First-principles data

cubic C (Fd-3m, No. 227), Fe(i) defect, q = +2; HSE06 (remark: from a small supercell, whose images affect the defect strongly); interatomic separation r(Fe-C) for the 3 C atoms closest to Fe: 1.74 Å; harmonic iron–carbon stretch constant for the 3 closest carbon atoms: 24.4 eV/Å²; separation between iron and its 4th closest neighboring carbon atom: 1.76 Å; k_stretch(Fe–C) for the 4th nearest C: 19.9 eV/Å²; d(Fe–C) for the 5th–7th nearest C atoms: 1.88 Å; bond-stretching force constant k between Fe and its 5th through 7th closest C atoms: 16.6 eV/Å²